DFT results

[DFT (r2SCAN)] Pu2SOF2 (P-4m2), P-4m2 order with 33% unlike pairs: volume = 17.8 Å³/atom
[DFT (r2SCAN)] Zr2MnAg (P4/mmm), at 7.5 GPa: volume = 17.2 Å³/atom
[r²SCAN+rVV10] disodium hexafluoroiridate (P-31m): volume = 12.9 Å³/atom
[DFT (LDA)] Sr2ZrPbO6 (R3): volume = 13.9 Å³/atom